Within r²SCAN, an O atom (bonded to 1 In, 1 Ga and 2 Zn; to 1 In, 1 Ga and 1 Zn without the defect; 3.09 Å from the defect) at interstitial H (charge -1; as a hydroxyl; nearest metals Ga at 2.5 Å, In at 2.6 Å, Zn at 2.8 Å, In at 3.0 Å and In at 3.1 Å) in amorphous InGaZnO4 of low density (5.24 g/cm³) (remark: such values missed their lab check; a learned potential made the glass; metals trap two of the electrons, and in HSE06 such forms are almost never as stable as charge +1) is found to have a ¹⁷O quadrupolar coupling constant C_Q of 3.68 MHz and an EFG tensor asymmetry of 0.89.